When CuAuSn [I4/mmm] is calculated with r²SCAN, the mean atomic volume is 18.1 Å³ per atom.
When RhFe2Cr [I4/mmm] is calculated with MACE-MPA-0 (machine-learned potential), the formation enthalpy is 0.02 eV/atom.
We ran BLYP on Pb2BiNaO6 [P4mm] and found that its calculated energy gap is 0.19 eV.
We ran vdW-DF2 on GeCO4 [I-4] and found that its elastic constant C33 is 101.4 GPa, its elastic constant C44 is 50.12 GPa, its Poisson's ratio from the Hill-averaged bulk and shear moduli is 0.254, its longitudinal acoustic velocity (polycrystalline average) is 5.583 km s⁻¹, its S-wave velocity of the polycrystalline material is 3.207 km s⁻¹ and its Debye characteristic temperature from elastic data is 466.8 K.
We ran r²SCAN on Ta4Nb3W [P4/mmm] (+1.6% uniaxial strain along [100]) and found that its mean atomic volume is 17.8 Å³ per atom.
When ZnMgSSe [Pm] (-0.8% biaxial strain in the (001) plane) is calculated with r²SCAN, the strain energy Es is 0.995 meV atom⁻¹ and the ⟨σ∥⟩ (tension positive) is -0.898 GPa.
We ran WC on CdPb3SSe3 [P4mm] and found that its mean atomic volume is 26.8 Å³ per atom.
We ran DFT-LDA on Ni3ZrSr2Sb4 [P-4m2] and found that its D(E) averaged from about 0.2 eV below to about 0.2 eV above EF is 0.464 states/eV per atom.